| compound | symmetry | case | method | remark | electron effective mass m* [m_e] |
|---|---|---|---|---|---|
| ordered In0.5Ga0.5Se | P6_3mc, no. 186 | ultrathin sheet, 4-layer stack | LDA | - | 0.14 |
| Bi2Te2Se | R-3m, no. 166 | ultrathin sheet, thickness 1 layer | r2SCAN | - | 0.11 |
| ordered InP0.8As0.2 | I-4m2, no. 119 | - | PBE | doubtful: the gap is so narrow that the bands may be inverted | 0.02 |
| CsTlMg2Cl6 | P-6m2 | - | LDA | - | 0.52 |